At the HSE06 level, interstitial hydrogen near the interface between amorphous La2O3 and the underlying amorphous SiO2 (inside the amorphous La2O3 film, 2.8 Å off interface 1, +1 state bonded to 1 lanthanum and 1 oxygen, -1 state bonded to 4 lanthanum) (remark: one site in one model; a metastable level; the H stays a proton, with its electrons on the stack's own atoms; not converged with the cell's size; its depth differs with its charge; this method missed its lab check; includes rebonding) shows a vertical level above valence band of amorphous La2O3 (charge 0 to -1) of 4.89 eV, a relaxation energy after the vertical transition (charge 0 to -1) of 2.54 eV, a vertical level above valence band of amorphous La2O3 (charge -1 to 0) of 0.01 eV, a relaxation energy after the vertical transition (charge -1 to 0) of 2.33 eV and a mass-weighted displacement ΔQ between the charge states (0/-1) of 12.9 amu^½ Å.